PBEsol + spin-orbit coupling + Landauer transport run on Ru at the Σ9 (114)[1-10] symmetric tilt grain boundary in bcc W, substituting for W, 2.35 solute atoms per nm² (remark: the same calculation in r2SCAN missed its lab check on pure metals' clean boundaries; may not be converged) finished: specific resistance added to the clean boundary's = 0.060 fΩ m², specific resistance = 1.66 fΩ m², mean electron reflection probability = 57.3 %, Landauer conductance per area = 0.3448 ×10¹⁵ S/m²
PBEsol + Landauer transport run on substitutional W on Al sites at the Σ3 (111)[11̄0] STGB in CsCl-structured NiAl, solute concentration per unit boundary area: 7.04 nm⁻² (remark: the same calculation in r2SCAN missed its lab check on pure metals' clean boundaries; may not be converged) finished: specific resistance added to the clean boundary's = 0.774 fΩ m², specific resistance = 1.45 fΩ m², mean electron reflection probability = 61.1 %, Landauer conductance per area = 0.4207 ×10¹⁵ S/m²
LAK + Landauer transport run on (011)-twinned MnP-type NiSi with Si replaced by Ru at the twin boundary, solute concentration per unit boundary area: 1.51 nm⁻² (remark: the same calculation in r2SCAN missed its lab check on pure metals' clean boundaries; may not be converged) finished: specific resistance added to the clean boundary's = 0.7 fΩ m², specific resistance = 2.58 fΩ m², mean electron reflection probability = 59.1 %, Landauer conductance per area = 0.2287 ×10¹⁵ S/m²
r2SCAN + Landauer transport run on interstitial B at the Σ5 (310)[001] symmetric tilt grain boundary in θ-CuAl2, solute concentration per unit boundary area: 2.2 nm⁻² (remark: this method missed its lab check on pure metals' clean boundaries; may include another fault beside the boundary; may not be converged) finished: specific resistance added to the clean boundary's = 0.192 fΩ m², specific resistance = 0.694 fΩ m², mean electron reflection probability = 39.1 %, Landauer conductance per area = 0.5630 ×10¹⁵ S/m²
PBEsol + Landauer transport run on fcc Rh Σ3(112)[11̄0] symmetric tilt GB with Mo solute, dopant on Rh site, 1.41 dopant atoms/nm² (remark: the same calculation in r2SCAN missed its lab check on pure metals' clean boundaries; the solute hardly binds there; the solute's site lies off the boundary plane; may not be converged) finished: specific resistance added to the clean boundary's = 0.036 fΩ m², specific resistance = 0.421 fΩ m², mean electron reflection probability = 49.2 %, Landauer conductance per area = 1.167 ×10¹⁵ S/m²